DFT results

HSE06@PBE run on tetragonal HfO2, [001] axis strained by +2%, remaining dimensions unchanged finished: calculated bandgap = 6.51 eV [lab value: unstrained HfO2 (phase not stated): band gap 5.8 eV (approximate value)]